(111) surface of nickel with one adatom, reaction Ni(PF3)* + PF3(g) → Ni(PF3)2* at the added Ni atom (originally bonded to 3 Ni), cell area 1.30 nm² by r2SCAN+rVV10 (remark: not checked against measurements; a state may be metastable) -> energy change on ligand uptake -1.86 eV
a-InZnO (In:Zn = 1:3), In atom (bonded to 6 O at 2.13 to 2.32 Å), defect-free, melt-quenched sample 3 by DFT-r2SCAN (remark: such values missed their lab check, which had only other elements; a learned potential made the glass) -> quadrupole coupling constant C_Q of ¹¹⁵In -165 MHz, EFG asymmetry parameter η 0.77
a-InZnO (In:Zn = 1:1), In atom (bonded to 5 O; 3.19 Å from the defect) at an O vacancy holding one H (charge +1; as H on metal; the missing O was bonded to 4 In; nearest metals In at 2.1 Å, In at 2.2 Å, In at 2.8 Å, Zn at 3.2 Å and In at 3.2 Å) by LAK on r2SCAN geometries (remark: such values missed their lab check, which had only other elements; a learned potential made the glass; includes a lasting rearrangement of the glass) -> quadrupole coupling constant C_Q of ¹¹⁵In 225 MHz
t-ZrO$_2$:Sc (P42/nmc) with 6.25% Sc on the cation sublattice and 1.56% charge-compensating V_O on the O sublattice, +3% biaxial strain relative to the polar phase's (111) plane, lowest-energy orientation for this phase, one Zr$_{30}$Sc$_2$O$_{63}$ SQS cell by r2SCAN+rVV10 (remark: this method missed its lab check; the polar phase is strongly distorted; the tetragonal cell is distorted, and is tetragonal only on average) -> energy relative to the polar orthorhombic Pca2_1 film -9.7 meV per formula unit
Si3Ge (P-4m2) with N on 6.25% of the Ge sites (7.5×10²⁰ cm⁻³), ordered alloy, periodic array of neutral dopants, at the undoped r2SCAN lattice, site symmetry m by DFT-r2SCAN (remark: not checked against measurements; another form is close in energy, and other methods may prefer it) -> average bond length around N 2.173 Å, shortest N nearest-neighbor distance 1.847 Å, longest bond distance from N to its first coordination shell 3.149 Å, off-centre displacement of nitrogen 0.60 Å, M$_{tot}$ per dopant 1 μ_B, average nearest-neighbor distance of the replaced atom in the undoped crystal 2.396 Å
gaseous Zr(SiMe3)Cl3, name: trichloro(trimethylsilyl)zirconium by ωB97M-V without VV10//ωB97X-D3(BJ) (remark: not checked against measurements) -> electronic contribution to the mean static polarizability 22.9 Å3
monoclinic (P21/c) ZrO2 with Mn on 9.38% of the cation sites and compensating vacancies on 4.69% of the O sites, stress-free, one quasi-random Zr29Mn3O61 cell by r2SCAN+rVV10 -> effective coordination number around Mn 5.3, average length of bonds to Mn 2.140 Å, effective coordination number around Zr 6.5, average length of bonds to Zr 2.132 Å, effective coordination number around O 3.4, average length of bonds to O 2.134 Å
electron-impact cracking of HfH$_3$(SH) gas to HfH$_3$⁺ + SH + 2e⁻ by r2SCAN-D4//ωB97X-D3(BJ) (remark: not checked against measurements) -> thermodynamic threshold energy at 0 K 11.74 eV
amorphous In-Zn oxide (In:Zn = 2:1), In atom (bonded to 5 O; to 6 O without the defect; 2.10 Å from the defect) at an O vacancy holding one H (charge -1; as H on metal; the missing O was bonded to 3 In; nearest metals In at 1.5 Å, In at 2.1 Å, In at 2.4 Å, Zn at 2.4 Å and In at 3.6 Å) by DFT-r2SCAN (remark: not checked against measurements; a learned potential made the glass; it may ionize in a larger cell; metals trap two of the electrons, and in HSE06 such forms are almost never as stable as charge +1; includes a lasting rearrangement of the glass; without the cell's charged background, about 0.2 eV higher per unit of positive charge; with the core hole its sign may differ) -> ΔE$_B$(In 1s, initial state) with respect to the pristine-film In average 0.28 eV, initial-state chemical shift of the In 1s XPS binding energy from the same atom's defect-free value 0.41 eV
ruthenium monosilicide (RuSi) (Pm-3m, No. 221), Si antisite on the Ru site by LAK + defect scattering theory (remark: not checked against measurements; may not be converged with the cell's size) -> specific residual resistivity (dilute limit) 6.10 μΩ cm per at.%
gaseous Sb(CF3), name: (trifluoromethyl)antimony by B2GP-PLYP-D3(BJ)//ωB97X-D3(BJ) (remark: the singlet is spin-contaminated, so the true gap is probably about twice this) -> electronic energy of the singlet state with respect to the triplet state 0.32 eV
bare Mo(110), C atom (bonded to 3 H and C) of intact adsorbed BuOH, coverage 0.89 per nm² by RPBE ΔSCF on r2SCAN+rVV10 geometries (remark: its lab check passed, but had no case like this; the hole is probably overscreened in this small cell) -> binding energy of the C 1s photoemission line (zero at the Fermi level, calibrated using one measured line) 284.88 eV
adlayer of atomic N on Mo/N-terminated β-Mo2N(001), A = 1.08 nm² by RPBE//rev-vdW-DF2 (remark: not checked against measurements; the surface itself rearranges; a forced packing, past saturation) -> integral formation energy per adsorbate at 17.6 nm⁻², referred to gaseous N$_2$ 0.25 eV
the aqueous cleavage of the Si-Ge bond of Si(GeH3)(OH)2-GeH3 (a cluster model of SiGe) by water, 3 further explicit waters, in pure water, associative path by LC-ωPBE-D3(BJ)/SMD//B3LYP-D4 (remark: this method missed its lab check) -> Gibbs free energy of the reactant complex relative to the separated reactants at 25 °C 10.3 kJ mol⁻¹, G(first intermediate, adduct) − G(separated reactants) at 25 °C 82.4 kJ mol⁻¹, ΔG$_{TS2}$ relative to the free reactants (Si-Ge breaking, T = 25 °C) 92.3 kJ mol⁻¹, second-intermediate free energy referenced to the free reactants (bond broken, entering group bonded to the centre, 25 °C) 71.2 kJ mol⁻¹, ΔG of the product complex vs. separated reactants (25 °C) -70.6 kJ mol⁻¹
rhombohedral aluminium fluoride, Co incorporated on the Al sublattice, each chemical potential set to the energy per atom of the pure element by rev-vdW-DF2 with HSE06 band edges (remark: not checked against measurements) -> defect formation enthalpy with the Fermi energy at midgap 7.76 eV, favored charge state for the Fermi level at the gap center 0.00 e
electron attachment to an isolated HfCl$_2$(NH$_2$)$_2$ molecule with dissociation into neutral HfCl$_2$(NH$_2$) and the NH$_2$⁻ anion by B2GP-PLYP-D3(BJ)//ωB97X-D3(BJ) (remark: not checked against measurements) -> thermodynamic threshold energy at 0 K 3.98 eV
monoclinic HfO2 (P21/c), interstitial Ir, charge -1, atom: Hf with 7 O at 2.05 to 2.37 Å and 1 Ir at 2.63 Å, 2.6 Å from the defect by DFT-r2SCAN -> Hf Bader charge q (ground state) 2.53 e, Bader charge difference Δq of Hf (defective minus pristine crystal) -0.12 e
Cl-decorated Σ3(111)/[1-10] coherent twin GB in fcc-Cu, substitutional at Cu site, 6.02 solute atoms/nm² by LAK + Landauer transport (remark: the same calculation in r2SCAN missed its lab check on pure metals' clean boundaries; the solute hardly binds there; the solute's site lies off the boundary plane; the solute changed the boundary's structure; the solute may have parted the grains; may not be converged) -> segregation-induced change in GB specific resistance 7.37 fΩ m², RA 7.40 fΩ m², mean probability of electron backscattering at the interface 89.2 %, ballistic Landauer conductance per unit area 0.1206 ×10¹⁵ S/m²
thermal ALD of MoSi2 on Si-terminated tetragonal MoSi2(112) from MoI4, then SiH3CH3, doses: 10 Pa for 2 s then 100 Pa for 10 s, with 5 s purges by a mean-field microkinetic model on rev-vdW-DF2 (worse than guessing on published processes) (remark: this model missed its lab check; growth from the precursor alone may be false; saturation is unsure, as dense layers rebuild the surface; self-limited growth, with solid C favoured; the amount may depend on the film's assumed reach) -> net growth per cycle (GPC) of Mo at 300 °C 11 atoms/nm², net growth per cycle (GPC) of Si at 300 °C 23 atoms/nm²
pristine bixbyite-type In$_2$O$_3$(111), C atom (in C3H9Si; bonded to 3 H and Si; C-Si 1.86 Å; one of 2 alike) of the adsorbed product of the step SiMe3(NMe2) → SiMe3* + NMe2*, adsorption density 0.56 nm⁻² by r2SCAN+rVV10 (remark: the product may have lower forms) -> r(C-H) 1.09 Å, perpendicular height above the outermost heavy atom of the adsorbate-free substrate 2.5 Å
alpha-Al2O3 (R-3c), Zn on Al's site, charge 0, spin 1/2, about C1 symmetry by r2SCAN on HSE06 geometries -> total net spin on aluminum atoms -0.01 electrons, total net spin on oxygen atoms 0.87 electrons, total net spin on zinc atoms 0.14 electrons
fragmentation of surface-bound Al(N(CH$_3$)$_2$)3I into Al(N(CH$_3$)$_2$)2I and N(CH$_3$)$_2$ adsorbates on the (111) face of Al$_3$Sc with a mixed aluminum–scandium top layer by r2SCAN+rVV10//rev-vdW-DF2 (remark: the same calculation in rev-vdW-DF2 missed its lab check) -> forward activation barrier from the adsorbed reactant 0.62 eV
aqueous Si-H hydrolysis of the SiGe model cluster Si(GeH$_3$)$_2$(SiH$_3$)-H by H2O, neat H₂O, associative path, 3 added explicit H₂O by PBE0-D3(BJ)/SMD//B3LYP-D4 (remark: this method missed its lab check; the change with temperature is unreliable) -> log10 k (Eyring, per bond, k in s⁻¹, 80 °C, pure water) -7.6, log10 k (Eyring, per bond, k in s⁻¹, 160 °C, pure water) -5.4
amorphous oxide with a metal composition of In:Ga:Zn = 2:1:2, In atom (bonded to 6 O at 2.10 to 2.35 Å), defect-free, melt-quenched sample 4 by HSE06 on r2SCAN geometries (remark: such values missed their lab check, which had only other elements; a learned potential made the glass) -> quadrupole coupling constant C_Q of ¹¹⁵In 184 MHz